First-principles data

DFT-PBE predicts that Pd5Rh2Ru (P4/mmm, #123) has a volumetric mass density of 11.78 g/cm3, an energy relative to competing phases of 5 meV/atom, a cohesive energy of 4.59 eV/atom and a density of states at the Fermi level of 1.61 per eV per atom.
DD-r²SCANH with spin-orbit coupling predicts that CuLuRaSe3 (Cmcm, #63) has a computed bandgap energy of 2.08 eV.
DFT (r2SCAN) predicts that LiLa4RhO8 (Cmmm) has a max. atomic moment of 1.05 Bohr magnetons, a magnetization of 0.00 T and an energetic preference for ferromagnetism over the lowest-lying alternative ordering of -103 meV per magnetic atom.
DFT (r2SCAN) gives FeLiS2 (P3m1, #156) a formation energy per atom of -0.82 eV/atom.
DFT-PBEsol predicts that BBe2F2KO3 (R32, #155) has a magnetic moment per atom of 0.00 Bohr magnetons per atom.
a study of an altermagnet's splitting in HSE06 (with r²SCAN+U's k-mesh correction) predicts that CrF3 (R-3c, #167) has an average altermagnetic spin splitting (HSE06) of 0.017 eV.
DFT (r2SCAN) gives AgCoCrS3 (R3m, #160) a max. atomic moment of 2.71 Bohr magnetons, a magnetization of 0.00 T and an energetic preference for ferromagnetism over the lowest-lying alternative ordering of -69.3 meV per magnetic atom.
DFT (r2SCAN) gives BaBiO6SrTa (F-43m, #216) a volumetric mass density of 7.54 g/cm3, an energy relative to competing phases of 97 meV/atom and a cohesive energy of 5.81 eV/atom.